Calculated properties

Within r2SCAN, Br on the O site (Br_O) (6-fold site) in strontium copper oxide (SrCu2O3) in Cmmm (substitution level 1/18) is found to have an energy of substitution of 3.38 eV.